DFT results

Compound & Symmetry & Functional & Remark & Result \\
\hline
Hf₃SnO₈ & Amm2, #38 & HSE06@PBE & - & computed smallest direct gap 4.460 eV \\
PrMnCo & Ima2, #46 & PBE & doubtful & density of states within about 0.2 eV of the Fermi level 2.304 states/eV per atom \\